{"compound": "GdCu6O8Cl", "space_group": "Fm-3m", "method": "r²SCAN+U", "density [g/cm³]": 5.91, "energy above competing phases [meV/atom]": 3, "states at Fermi level [per eV per atom]": 0.19}
{"compound": "Y3CuGeSe7", "space_group": "P63", "method": "DD-r²SCANH with spin-orbit coupling", "calculated band gap [eV]": 2.1}
{"compound": "Bi2InTe4 (bismuth indium telluride)", "space_group": "R-3m", "method": "r²SCAN+rVV10", "bulk modulus [GPa]": 33}
{"compound": "Cu2MgGeTe4", "space_group": "I-42m", "method": "HSE06", "formation energy [eV per atom]": -0.4}